Computed values

sodium lutetium oxide NaLuO<sub>2</sub> [R-3m] / GGA-PBE / mean atomic volume 13.5 Å3/atom
diantimony trioxide (Sb<sub>2</sub>O<sub>3</sub>) [Pnn2] / GGA-PBE / total magnetic moment per atom 0.00 Bohr magnetons per atom